Computed values

## triclinic Lu5Ga3O12 (P-1)
HSE06 results
total magnetic moment per atom: 0.00 μ_B/atom

## rhombohedral ordered Sc0.5Al0.5N (R-3m)
r²SCAN+rVV10 results
total magnetic moment per atom: 0.00 μ_B/atom

## tetragonal Tl2ZnBr4 (P4_2/mcm)
r²SCAN+rVV10 results
total magnetic moment per atom: 0.00 μ_B/atom

## hexagonal TbGa2 (P6/mmm)
PBE results
remark: 4f moments left out
total magnetic moment per atom: 0.00 μ_B/atom

## triclinic AuMo3SeI5 (P-1)
r2SCAN results
total magnetic moment per atom: 0.00 μ_B/atom

## hexagonal YNi2Al3 (P6/mmm)
r2SCAN results
total magnetic moment per atom: 0.00 μ_B/atom

## cubic V6ZnP (Pm-3)
PBE results
total magnetic moment per atom: 0.00 μ_B/atom

## rhombohedral MgAu4As2 (R-3m)
r2SCAN results
total magnetic moment per atom: 0.00 μ_B/atom

## LiFe2O3 (Cc)
r²SCAN+U results
total magnetic moment per atom: 0.00 μ_B/atom

## Pt3Au (Pm-3m)
r2SCAN results
total magnetic moment per atom: 0.00 μ_B/atom

## monoclinic SnC2O4 (C2/c)
PBE results
total magnetic moment per atom: 0.00 μ_B/atom

## rhombohedral V2AlB6 (R-3m)
PBE results
total magnetic moment per atom: 0.00 μ_B/atom